{"compound": "α-cristobalite SiO2(101) slab bearing 4.9 single silanols (≡Si-OH) per square nanometer of surface", "system": "band of the Hf-C stretch of CH3 bonded to Hf (mixed with the Hf-O stretch of O bonded to C and Hf; one mode per cell) at the reacting site after the step O-H* + Hf(MeCp)2Me(OMe) → O-Hf(MeCp)Me(OMe)* + MeCpH, A_cell = 1.6 nm²", "method": "rev-vdW-DF2", "remark": "the product may have lower forms", "average length of the stretching bonds [Å]": 2.222}
{"compound": "β-Si3N4(0001) with NH2 and NH coverages of 6.0 and 6.0 nm⁻²", "system": "band of the N-C stretch of CH2 bonded to C and N (mixed with the C-C stretch of CH3 bonded to C; rock of CH3 bonded to C; the lower in wavenumber of 2 such; one mode per cell) at the reacting site after the step N-H* + Hf(NEtMe)4 → N-Hf(NEtMe)3* + HNEtMe, A_cell = 1.5 nm²", "method": "rev-vdW-DF2", "remark": "the product may have lower forms", "average length of the stretching bonds [Å]": 1.457}